Simulation summary

At the r2SCAN level, cubic SrAcAlTiO6 (F-43m) shows a total magnetic moment per atom of 0.00 Bohr magnetons per atom.